a mean-field microkinetic model on r2SCAN+rVV10//rev-vdW-DF2 (worse than guessing on published processes) gives thermal ALD of Ti5Si3 on Si/Ti-terminated Ti5Si3(0001) from Ti(C6H6)2, then SiCl4, then H2 (doses: 10 Pa for 2 s then 100 Pa for 10 s then 100 Pa for 10 s, with 5 s purges) (remark: this model missed its lab check; growth from the precursor alone may be false; the model has no sink for the precursor's carbon, so any that stays limits growth; some by-products' volatility is assumed; etching, with solid SiC favoured; that may be false, as this functional puts deposition too far uphill) a net per-cycle Si growth at 400 °C of -0.53 atoms/nm² and a net per-cycle Ti growth at 400 °C of -0.89 atoms/nm².

a mean-field microkinetic model on optB88-vdW//rev-vdW-DF2 (worse than guessing on published processes) predicts that TiSi2 grown by thermal ALD on Si/Ti-terminated C54 TiSi2(131) (axes a < b < c) with a Ti(CH3CH(CH3)O)4 → SiH4 cycle (doses: 10 Pa for 2 s then 100 Pa for 10 s, with 5 s purges) (remark: this model missed its lab check; growth from the precursor alone may be false; the model has no sink for the precursor's carbon, so any that stays limits growth; saturation is unsure, as dense layers rebuild the surface; no growth of TiSi2, with solid SiC favoured; that may be false, as this functional puts deposition too far uphill) has a net per-cycle Si growth at 400 °C of 0.00 atoms/nm² and a net per-cycle Ti growth at 400 °C of 0.00 atoms/nm².

a mean-field microkinetic model on RPBE//rev-vdW-DF2 (worse than guessing on published processes) predicts that thermal ALD of RhSi on Si-terminated MnP-type RhSi(011) (b < a < c) using RhCl3 followed by Si2H6 (doses: 10 Pa for 2 s then 100 Pa for 10 s, with 5 s purges) (remark: this model missed its lab check; growth from the precursor alone may be false; some by-products' volatility is assumed; saturation is unsure, as dense layers rebuild the surface; unlimited, CVD-like growth from an endless supply of gas, off the film's composition) has a net per-cycle Si growth at 200 °C of 74 atoms/nm², a net per-cycle Si growth at 300 °C of 120 atoms/nm² and a net per-cycle Si growth at 400 °C of 180 atoms/nm².

a mean-field microkinetic model on optB88-vdW//rev-vdW-DF2 (worse than guessing on published processes) gives thermal ALD of ZrSi2 on Si-terminated ZrSi2(021) (axes c < a < b) from Zr(CH3)2Cp2, then SiH3N(CH3)2 (doses: 10 Pa for 2 s then 100 Pa for 10 s, with 5 s purges) (remark: this model missed its lab check; the model has no sink for the precursor's carbon, so any that stays limits growth; saturation is unsure, as dense layers rebuild the surface; no growth of ZrSi2, with solid Si3N4 favoured; that may be false, as this functional puts deposition too far uphill) a net per-cycle Si growth at 200 °C of 0.00 atoms/nm², a net per-cycle Zr growth at 200 °C of 0.00 atoms/nm², a net per-cycle Si growth at 300 °C of 0.00 atoms/nm² and a net per-cycle Zr growth at 300 °C of 0.00 atoms/nm².

a mean-field microkinetic model on rev-vdW-DF2 (worse than guessing on published processes) gives thermal ALD of WSi2 on Si-terminated tetragonal WSi2(112) using WOF4 and then SiH3CH3 (doses: 10 Pa for 2 s then 100 Pa for 10 s, with 5 s purges) (remark: this model missed its lab check; some by-products' volatility is assumed; saturation is unsure, as dense layers rebuild the surface; no growth of WSi2, with solid SiO2 favoured; that may be false, as this functional puts deposition too far uphill) a net per-cycle Si growth at 100 °C of -0.013 atoms/nm² and a net per-cycle W growth at 100 °C of 0.0096 atoms/nm².